First-principles data

Calculations on the thallium copper palladium selenide TlCuPdSe$_{5}$ (space group P2$_{1}$/m) with r2SCAN yield a mass per unit volume of 6.45 g/cm³, a signed distance to the hull of all other phases (positive above) of -3 meV atom⁻¹ and a cohesive energy of the solid of 3.12 eV per atom.
Calculations on Li2Rh (space group P6/mmm) with PBE yield a mass per unit volume of 4.80 g/cm³, a signed distance to the hull of all other phases (positive above) of -23 meV atom⁻¹, a cohesive energy of the solid of 3.13 eV per atom and a DOS(E$_{F}$) of 0.38 per eV per atom.
Calculations on LiBeBN$_{2}$ (space group Pmm2) with r2SCAN yield a mass per unit volume of 1.86 g/cm³ and a cohesive energy of the solid of 5.23 eV per atom.
Calculations on MgCuGa$_{2}$ intermetallic (space group Cmcm) with r2SCAN yield a mass per unit volume of 5.93 g/cm³, a signed distance to the hull of all other phases (positive above) of -14 meV atom⁻¹, a cohesive energy of the solid of 3.01 eV per atom and a DOS(E$_{F}$) of 0.19 per eV per atom.
Experimentally, TbB2 (P6/mmm) has a density of 8.34 g/cm³ (hexagonal, theoretical density). With r2SCAN, we obtain for AlB2-type terbium diboride a mass per unit volume of 8.13 g/cm³, a signed distance to the hull of all other phases (positive above) of 19 meV atom⁻¹ and a DOS(E$_{F}$) of 0.30 per eV per atom.
Calculations on CsPb$_{2}$ClF$_{4}$ (space group P4mm) with r2SCAN+rVV10 yield a mass per unit volume of 6.40 g/cm³, a signed distance to the hull of all other phases (positive above) of 40 meV atom⁻¹ and a cohesive energy of the solid of 3.97 eV per atom.
With r2SCAN, we obtain for Mg$_{2}$CdAsN (space group P4/mmm) a mass per unit volume of 5.12 g/cm³, a signed distance to the hull of all other phases (positive above) of 183 meV atom⁻¹, a cohesive energy of the solid of 2.91 eV per atom and a DOS(E$_{F}$) of 0.03 per eV per atom.
With r2SCAN+rVV10, we obtain for Ca4C3H4 (space group C2/m) a mass per unit volume of 2.25 g/cm³, a signed distance to the hull of all other phases (positive above) of 41 meV atom⁻¹ and a cohesive energy of the solid of 4.23 eV per atom.
With PBEsol, we obtain for ScNiIr$_{6}$ intermetallic (space group Fm$\bar{3}$m) a mass per unit volume of 18.59 g/cm³ and a DOS(E$_{F}$) of 1.31 per eV per atom.
In the lab, SnO2 (P42/mnm) shows a cohesive energy of 1381.1 kJ/mol (enthalpy of atomisation at 298.15 K). In the lab, SnO2 (cassiterite, tetragonal, P42/mnm) shows a density of 6.992 g/cm³ (X-ray). Calculations on α-PbO2-type SnO2 (space group Pbcn) with r2SCAN yield a mass per unit volume of 7.03 g/cm³, a signed distance to the hull of all other phases (positive above) of 17 meV atom⁻¹ and a cohesive energy of the solid of 4.83 eV per atom.
Calculations on La$_{2}$GeMoO$_{8}$ (space group I$\bar{4}$) with r2SCAN yield a mass per unit volume of 5.82 g/cm³, a signed distance to the hull of all other phases (positive above) of -17 meV atom⁻¹ and a cohesive energy of the solid of 6.21 eV per atom.
Calculations on PNS2 (space group C2) with r2SCAN+rVV10 yield a mass per unit volume of 2.39 g/cm³, a signed distance to the hull of all other phases (positive above) of 167 meV atom⁻¹ and a cohesive energy of the solid of 3.72 eV per atom.
Calculations on WOCl$_{3}$ (tungsten oxytrichloride) (space group Imm2) with r2SCAN+rVV10 yield a mass per unit volume of 4.54 g/cm³, a signed distance to the hull of all other phases (positive above) of 6 meV atom⁻¹ and a cohesive energy of the solid of 4.51 eV per atom.
Calculations on LaCoIn5 (space group P4/mmm) with PBE yield a mass per unit volume of 7.62 g/cm³, a signed distance to the hull of all other phases (positive above) of 0 meV atom⁻¹, a cohesive energy of the solid of 3.26 eV per atom and a DOS(E$_{F}$) of 0.44 per eV per atom.
Calculations on Cs$_{2}$PdBr$_{4}$Cl$_{2}$ (space group I4/mmm) with r2SCAN+rVV10 yield a mass per unit volume of 4.47 g/cm³, a signed distance to the hull of all other phases (positive above) of 3 meV atom⁻¹ and a cohesive energy of the solid of 2.92 eV per atom.
With r2SCAN, we obtain for the barium aluminum silicide Ba$_{4}$AlSi$_{3}$ (space group Cm) a mass per unit volume of 4.12 g/cm³, a cohesive energy of the solid of 3.68 eV per atom and a DOS(E$_{F}$) of 0.369 per eV per atom.
Calculations on LaNi$_{2}$Al$_{3}$ intermetallic (space group P6/mmm) with r2SCAN yield a mass per unit volume of 5.55 g/cm³, a signed distance to the hull of all other phases (positive above) of 61 meV atom⁻¹, a cohesive energy of the solid of 4.60 eV per atom and a DOS(E$_{F}$) of 0.60 per eV per atom.
When BaGeF6 (R-3m) is measured, the density is 4.56 g/cm³. With r2SCAN, we obtain for BaGeF6 (space group R-3m) a mass per unit volume of 4.86 g/cm³, a signed distance to the hull of all other phases (positive above) of -124 meV atom⁻¹ and a cohesive energy of the solid of 4.77 eV per atom.
Experimentally, NbSbO4 (stibiocolumbite, Pna21) has a density of 5.68 g/cm³. Calculations on NbSbO$_{4}$ (space group Cc) with r2SCAN+rVV10 yield a mass per unit volume of 5.71 g/cm³, a signed distance to the hull of all other phases (positive above) of 7 meV atom⁻¹ and a cohesive energy of the solid of 5.84 eV per atom.
Calculations on Ba$_{2}$Sb$_{2}$P$_{5}$Br (space group P2$_{1}$/m) with r2SCAN+rVV10 yield a mass per unit volume of 4.28 g/cm³ and a cohesive energy of the solid of 3.70 eV per atom.
Calculations on Ca2GaSbO6 (space group P21/c) with r2SCAN yield a mass per unit volume of 5.33 g/cm³, a signed distance to the hull of all other phases (positive above) of -2 meV atom⁻¹ and a cohesive energy of the solid of 5.15 eV per atom.
With r2SCAN+rVV10, we obtain for RbBaSb (space group P63/mmc) a mass per unit volume of 4.82 g/cm³, a signed distance to the hull of all other phases (positive above) of -67 meV atom⁻¹ and a cohesive energy of the solid of 2.97 eV per atom.
Calculations on Sb$_{2}$SiO$_{5}$ (space group P2$_{1}$/c) with r2SCAN yield a mass per unit volume of 4.48 g/cm³ and a cohesive energy of the solid of 4.97 eV per atom.
Calculations on the barium calcium titanium oxide Ba$_{2}$CaTi$_{3}$O$_{9}$ (space group Pmm2) with r2SCAN yield a mass per unit volume of 5.30 g/cm³, a signed distance to the hull of all other phases (positive above) of 22 meV atom⁻¹ and a cohesive energy of the solid of 6.45 eV per atom.